Calculated properties

Compound	Symmetry	System	Method	Shear modulus G [GPa]	E [GPa]
Ce1 Ni2 P2 Y1	P-3m1	-	r2SCAN meta-GGA	66	169
Ni1 O3 Te1	Pnma	-	r2SCAN meta-GGA	67	169
HfRh	Pm-3m	-	DFT (PBE)	24.4	70
Hg1 Ni1	Pm-3m	-	r2SCAN meta-GGA	26	74
Ce2 Co3 Si1	P6_3/mmc	-	DFT (PBE)	46.6	126
CsAgCl2	Cmcm	-	r2SCAN+rVV10	9	25
In1 Pb3 Te4	Fm-3m	-	r2SCAN+rVV10	23	58
Au1 Na1 Se1	Fddd	-	r2SCAN+rVV10	6	17
Mo1 Re2 V1	Fm-3m	-	r2SCAN meta-GGA	149.4	386
Au2 Zn1 Zr1	Fm-3m	-	DFT (PBE)	22	62
Ba2 Pb1 Zn1	Fm-3m	-	r2SCAN+rVV10	18	45
Heusler YAu2In	Fm-3m	-	DFT (PBE)	22	60
Cl4 K3 N1 O3 Zn1	Pnma	-	r2SCAN+rVV10	9	24
Cs2SiTe3	C2/m	-	r2SCAN+rVV10	5	13
Li4UO5	I4/m	no spin	r2SCAN meta-GGA	55	137
LaZnPO	P4/nmm	-	r2SCAN+rVV10	48	120